Simulation summary

We ran GGA-PBE on a neutral tin vacancy defect in SnGeO₄ (No. 31) (24-atom host supercell) and found that its mean outward shift of the defect site's first shell of neighbours is 0.080 Å and its largest shift of a host atom is 0.297 Å. We ran r2SCAN+rVV10 on Sn substituting for Ga in InGaP2 (Pmn21) (under -2.25% of biaxial strain in the (001) plane, 1 in 8) (remark: doubtful: it includes the strain energy of another functional's geometry) and found that its substitution energy is 2.07 eV. We ran GGA-PBEsol on a neutral Ge vacancy in CaGaGe (P63/mmc) (36-atom cell, from the pure elements) and found that its formation energy is 1.59 eV. We ran GGA-PBEsol on a slab model of the (001) surface of NiSi (thickness ~9 Å, Pd replacing the outermost Ni atoms) and found that its density of states within about 0.2 eV of the Fermi level is 0.314 states/eV per atom.